Within DFT (PBE), Y2TaSbO8 [P2] is found to have an electron effective mass of 1.00 m_e. Within DFT-LDA, 4H-SnS2 [P63mc] is found to have an electron effective mass of 0.34 m_e. Within DFT (PBE), SnGe2SiO8 [Pm] is found to have an electron effective mass of 0.25 m_e. Within rev-vdW-DF2, Y3TlZnAs2P2 [Cmm2] is found to have an electron effective mass of 0.72 m_e. α-platinic oxide [P-3m1] was studied in r2SCAN+D3(BJ), where its electron effective mass equals 0.88 m_e. Within DFT (PBEsol), HfSiC2 [R3m] (remark: doubtful) is found to have an electron effective mass of 0.43 m_e. Within GLLB-SC, an ultrathin sheet of GeAs2-type silicon diphosphide (thickness of 2 layers) is found to have an electron effective mass of 0.26 m_e. beta-zirconium chloronitride was studied in optB88-vdW, where its electron effective mass equals 0.85 m_e. Within DFT (r2SCAN), Ga2HfMoO8 [Cm] is found to have an electron effective mass of 2.15 m_e. PbSnS2 [P21/m] was studied in DFT-LDA (remark: doubtful: the cells may differ in a second way, such as a distortion that only some of them made, so their differences needn't come from the stated change), where its electron effective mass equals 0.21 m_e. ordered InSe0.5S0.5 [C2/m] was studied in PBE+D3(BJ), where its electron effective mass equals 0.24 m_e. Within DFT-LDA, an ultrathin sheet of ScGe2SbSe5 [P3m1] (1 layer thick) is found to have an electron effective mass of 0.94 m_e.